DFT results

We ran DFT-r2SCAN on a nanosheet of S5Sb4Se (remark: doubtful: it includes the strain energy of another functional's geometry) and found that its energy of mixing from Sb2S3 and Sb2Se3 as such sheets is 1.761 meV/atom.

We ran HSE03 on a nanosheet of SSb4Se5 (remark: doubtful: it includes the strain energy of another functional's geometry) and found that its energy of mixing from Sb2S3 and Sb2Se3 as such sheets is -3.117 meV/atom.